## the gas-phase ion-pair formation e⁻ + SbCl2(OiPr) → SbCl2⁻ + OiPr⁺ (rearranged) + e⁻
CCSD(T)//ωB97X-D3(BJ) results
remark: not checked against measurements; a ground state's spin is unsure
thermodynamic threshold energy at 0 K: 7.11 eV

## beta-Ga$_{2}$O$_{3}$, Mg-for-Ga substitution paired with a Be-for-Ga substitution (Mg$_{Ga}$–Be$_{Ga}$), in its lowest form at each charge
DD-r2SCAN results
remark: the pair may not be bound; not checked against measurements
V$_{rel}$ (q = -2, E$_{F}$ = VBM): -3.1 Å^3
V$_{rel}$ (q = -2, E$_{F}$ = CBM): -17.4 Å^3
∂E^f/∂ε$_{biax}$, (001) plane, tensile ε > 0, q = -2, E$_{F}$ = VBM: 29 meV/%
formation energy change per unit tensile strain under [100] uniaxial stress, q = -2, E$_{F}$ at the valence band maximum: -8 meV/%

## one adsorbed Pd atom on an Mg(0001) substrate
r2SCAN+rVV10 results
remark: this method missed its lab check on barriers
lowest-barrier direction's hop activation energy: 0.080 eV

## rutile SnO2 [P42/mnm], As on O's site, charge +5, As relaxed off the site, like an interstitial beside a vacancy, no free-carrier scattering, 1e20 defects/cm³
r2SCAN + T-matrix and Boltzmann transport results
remark: this method missed its lab check on dopants that give free carriers; the defect's scattering is probably a little low; its structure depends on the supercell's size
in-plane (⊥ c) lattice thermal conductivity at 300 K: 16.9 W/(m·K)
phonon thermal conductivity parallel to the c-axis at T = 300 K: 25.4 W/(m·K)

## Cu(P(CH3)3)(acac) adsorbed on Al-terminated θ-CuAl2(001) precovered with 21.9 Cu per nm², 1.83 nm² cell, acac: acetylacetonate
optB88-vdW//rev-vdW-DF2 results
remark: the same calculation in rev-vdW-DF2 missed its lab check on clean surfaces; the surface itself rearranges; a bond is so stretched that an adsorbate may be little more than its pieces; the layer rearranges into a lower form than its reference; an adsorbed state may be short-lived; it may split as it lands; the layer is metastable; the clean surface was searched harder than the layer
change in E$_{ads}$ with respect to the pristine surface (positive = less strongly bound): 1.03 eV

## O-site N in amorphous In-Ga mixed oxide ([In]:[Ga] = 1:5), at an O site originally bonded to Ga at 1.86 Å, Ga at 1.89 Å, In at 2.08 Å
hybrid DFT (HSE06) results
remark: a learned potential made the glass; not checked against measurements, and a related check on crystals missed; a single hole may be bound too weakly; one site in one model; includes a lasting rearrangement of the glass
trap depth E$_{c}$ − E$_{t}$ (+1/0): 2.17 eV
trap level E$_{t}$ − E$_{v}$ (+1/0): 1.07 eV

## the reaction CoH(PF3)4* → CoH(PF3)3* + PF3* on Co/Si-terminated CoSi(100) precovered with 3.8 I per nm², 1.56 nm² cell
r2SCAN+rVV10//rev-vdW-DF2 results
remark: the same calculation in rev-vdW-DF2 missed its lab check on clean surfaces' barriers; the search may have missed a lower arrangement of the layer; the slab's lower magnetic state isn't used
activation energy (E$_{a}$) relative to the adsorbed reactant state: 1.53 eV
E$_{a}$,app (from the gas-phase reactant): 0.63 eV

## rhombohedral LiNbO$_{3}$ [R3c], Pd-for-Nb substitution (Pd$_{Nb}$)
hybrid DFT (HSE06) results
remark: less sure for a partly filled d or f shell; the host's gap is unsure
trap level E$_{t}$ − E$_{v}$ (+4/0): 1.37 eV
trap depth E$_{c}$ − E$_{t}$ (+4/0): 3.76 eV
trap level E$_{t}$ − E$_{v}$ (0/-1): 1.41 eV
trap depth E$_{c}$ − E$_{t}$ (0/-1): 3.72 eV
trap level E$_{t}$ − E$_{v}$ (-3/-4): 4.52 eV
trap depth E$_{c}$ − E$_{t}$ (-3/-4): 0.61 eV

## bare α-Al2O3(0001), ordered monolayer of the thiol C18H38S (R-SH → RS* + H*, R = octadecyl, H* on a surface anion), 3.41 molecules per nm², 2 per cell
rev-vdW-DF2 results
no. of gauche bonds in tails: 0 per cell
avg. no. of bonds to substrate: 1 per molecule
bond length ⟨r(S_mol–Al_surf)⟩: 2.21 Å

## a-InGaZnO$_{4}$ cooled at a rate of 270 × 10¹² K/s, O atom (neighbours Zn at 1.97 Å (which has 4 O), Zn at 1.99 Å (4 O), In at 2.16 Å (4 O), Zn at 2.24 Å (4 O); 4.4 Å from the defect) at an O vacancy holding one H (charge 0; as H on metal; the missing O was bonded to 1 In and 2 Ga; nearest metals Ga at 1.7 Å, Ga at 1.7 Å, Zn at 2.9 Å, In at 3.4 Å and Zn at 3.5 Å)
LAK on r2SCAN geometries results
remark: not checked against measurements; a learned potential made the glass; this form is never the stable one in HSE06
A$_{iso}$(¹⁷O): -73.0 MHz
principal ¹⁷O hyperfine coupling constant of smallest magnitude: -56.0 MHz
oxygen-17 principal hyperfine parameter A of intermediate magnitude: -56.0 MHz
oxygen-17 principal hyperfine parameter A of largest magnitude: -107 MHz

## a-In–Ga–Zn–O with cation ratio In:Ga:Zn = 2:1:2, O atom (neighbours Zn at 1.95 Å (which has 4 O), Ga at 2.07 Å (5 O), In at 2.21 Å (6 O), In at 2.29 Å (6 O); 3.53 Å from the defect) at an O vacancy holding one H (charge +1; as H on metal; the missing O was bonded to 2 Ga and 1 Zn; nearest metals Ga at 1.7 Å, Zn at 2.1 Å, Ga at 2.8 Å, Zn at 2.9 Å and In at 3.4 Å)
LAK ΔSCF on r2SCAN geometries results
remark: not checked against measurements; a learned potential made the glass; includes a lasting rearrangement of the glass; without the cell's charged background, about 0.2 eV higher per unit of positive charge
ΔBE(O 1s) relative to the O mean in the defect-free film: 0.15 eV

## Ge-N cleavage by aqueous OH⁻ etchant on surface-oxidized Ge nitride (surface cluster model GeF$_{3}$-NHGe(OH)$_{3}$), 3 further explicit waters, etchant at 1 mol/L, associative path
ωB97M-V/C-PCM//B3LYP-D4 results
remark: this method missed its lab check; no saddle was found, so a constrained structure stands in for it
ΔG of TS1 for Ge-O bond formation at 25 °C with respect to the separate reactants: -14.2 kJ/mol

## CH$_{3}$CH(CH$_{3}$)OH(a) → CH$_{3}$CH(CH$_{3}$)O(a) + H(a) on the Mo(110) surface with a preadsorbed oxygen density of 10.7 atoms/nm², 1.12 nm² cell
rev-vdW-DF2 results
remark: this method missed its lab check on clean surfaces' barriers; the layer has a lower arrangement that the search missed
activation energy (E$_{a}$) relative to the adsorbed reactant state: 0.70 eV
transition-state energy relative to that on the clean surface, both referenced to the gas phase: 0.11 eV

## Ir [Fm$\bar{3}$m], Si-O pair (Si on Ir's site and O off-centre on a vacant Ir site), 108-site supercell
PBEsol on rescaled r2SCAN geometries results
remark: not checked against measurements; may include binding to the vacancy beside O; the interaction reaches far, so further shells and periodic images may matter; only an order of magnitude, with no vibrational entropy
log₁₀ K$_{eq}$ for the pairing reaction X + Y ⇌ XY at 100 °C (dilute limit, concentrations normalized per host atom): 17.1
log₁₀ K$_{eq}$ for the pairing reaction X + Y ⇌ XY at 400 °C (dilute limit, concentrations normalized per host atom): 9.7

## reaction of InF$_{3}$ with SiH$_{2}$Cl$_{2}$ to form In(SiHCl$_{2}$)F$_{2}$ and HF in the gas phase
ωB97X-D3(BJ) results
d(In-F) for the reacting bond of reactant 1: 1.92 Å
In–F Mayer bond order in the first reactant (reacting bond): 0.91
Hirshfeld stockholder charge of the first reactant's indium atom: 0.99 e
H–Si bond length (reacting bond, second reactant): 1.47 Å
Mayer bond index for the H-Si bond that reacts in the second reactant: 0.94

## the reaction MoBr2* → MoBr* + Br* on Si-terminated tetragonal MoSi2(112) precovered with 12.1 O per nm², 1.24 nm² cell
r2SCAN+rVV10//rev-vdW-DF2 results
remark: this method puts whole depositions too far uphill; the surface itself rearranges; a bond is so stretched that an adsorbate may be little more than its pieces; the layer rearranges into a higher form than its reference, and a lower one may exist; the layer has a lower arrangement that the search missed; may include a further rebuilding of the surface
energy of reaction with all species adsorbed separately: -0.74 eV